Compound & Space group & Theory & Result \\
\hline
CoW$_{7}$(P$_{2}$O$_{7}$)$_{8}$ & No. 2 & r2SCAN+U & volume 13.1 A^3/atom \\
Ba$_{4}$Ta$_{2}$O$_{9}$ & No. 150 & r2SCAN meta-GGA & stabilization energy due to electron self-trapping 0.48 eV; separation between the self-trapped electron level and the bottom of the conduction band 1.68 eV; E$_{CBM}$ − E$_{level}$ for an electron self-trapped on tantalum 1.68 eV \\